Task: estimate the SOGGA11 result for Ba2Mg4CoPt (space group Pm) (remark: doubtful: it includes the strain energy of another functional's geometry).
Answer: energy relative to the Amm2 order with 67% unlike pairs -0.966 meV/atom